## orthorhombic Sb2Se3 in No. 62, Ge substitutional on Sb, on the 4c site with 6 Se neighbours at a mean 2.95 Å
r²SCAN+rVV10 results
nearest-neighbor Ge-Se distance (charge state +3): 2.33 Å
off-center displacement of Ge (charge state +3): 0.94 Å

## fluorinated (-111) surface of monoclinic HfO2 with 18.3 F atoms per nm², reaction Hf* + 4 F* + 3 CH3OH(g) → Hf vacancy + HfF(OCH3)3(g) + 3 HF(g) at a top Hf atom (originally bonded to already come out onto the surface, 6.3 Å from its site, and has 6 F), in a rebuilt form of the surface, 1.31 nm² cell
rev-vdW-DF2//r²SCAN+rVV10 results
remark: r2SCAN+rVV10 missed its lab check on which materials etch; the surface has many rebuilt forms, and lower ones may exist; the surface is metastable, as it has a lower form
total reaction energy per atom removed: 3.48 eV

## substitutional defect As_Te in an unsupported 2H-MoTe2 sheet one monolayer thick
DFT-HSE06 results
remark: such values missed their lab check
(0/+1) level relative to the valence band maximum: -0.07 eV
donor ionization energy (0/+1): 1.64 eV
ε(+1/0) − E_vac: -5.28 eV
acceptor ionization energy (-1/0): 0.46 eV
(-1/0) level's depth below the conduction band minimum: 1.11 eV
ε(0/-1) − E_vac: -4.75 eV

## cubic HfN in No. 225, random vacancies on the Hf sublattice, 2.9 per 100 lattice sites, or 6% of the Hf sites, atoms at rest, averaged over directions
r²SCAN + Kubo-Greenwood on PBEsol geometries results
remark: not checked against measurements
residual (zero-temperature) resistivity: 15.5 μΩ-cm
ratio of residual resistivity ρ0 to defect content: 5.4 μΩ cm per % of sites

## Br-Si(100) surface (2×1, 1 Br on each dimer atom), etch step (*Si)2(*SiBr)SiBr + H2O(g) → (*Si)2SiBr(OH) + *SiHBr (H2O breaking the Si-Si dimer bond), 1.18 nm² cell
rev-vdW-DF2//r²SCAN+rVV10 results
remark: not checked against measurements
initial-state adsorption energy Ead (negative for binding): -0.15 eV
reaction energy from separated reactants to product: 0.20 eV

## the (41-51) twin boundary in WC-type TaN
RPBE results
remark: not checked against measurements; a lower structure may exist
excess energy of the grain boundary per unit area: 2.690 J/m^2

## tetragonal rutile SnO2, Si substitutional on Sn, neutral, 1e20 defects/cm³, averaged over directions
HSE06 (partly with r²SCAN force constants) + T-matrix and Boltzmann transport results
remark: the same calculation in r2SCAN missed its lab check
lattice thermal conductivity at room temperature with a boundary scattering length of 20 nm: 10.6 W/m·K
lattice thermal conductivity at room temperature with a boundary scattering length of 100 nm: 19.4 W/m·K
lattice thermal conductivity at room temperature with a boundary scattering length of 1000 nm: 30.5 W/m·K

## o-HfO2 in No. 29, Ru at an interstitial site, with the pure elements as reservoirs
DFT-HSE06 results
remark: a lower state may be missing; a hybrid suits this metal reservoir poorly; not checked against measurements
formation energy (charge 0, Fermi level at VBM): 5.86 eV
formation energy (charge -2, Fermi level at VBM): 15.57 eV